Computed values

Formula  Case  Theory  Remark  Arrhenius activation energy of the reaction from the adsorbed state (250 °C) [eV]  Log10 of the rate constant of the reaction from the adsorbed state in s⁻¹ (250 °C)  Log10 of the reaction probability per collision (250 °C)
methylated amorphous SiO2 (a model of SiOCH), with 2.8 Si-CH3 and 1.4 OH per nm², carrying the product of O-H* + MoCp2H2 → O-MoH2(C5H5)* + CpH  reaction MoH2(C5H5)* + H2 → MoH3* + CpH, supercell area 1.45 nm², p_gas = 10 Pa  transition-state theory on rev-vdW-DF2//r²SCAN+rVV10  not checked against measurements; a higher saddle may lie on the way; an unconfirmed saddle; one patch of a glass that a learned potential made; the slab may have a lower form  0.74  5.5  -27.9